DFT results

According to HSE06, the (11-20) surface of YScCSe (P63mc) (5.4 Å film) has a calculated minimum vertical band gap of 1.082 eV.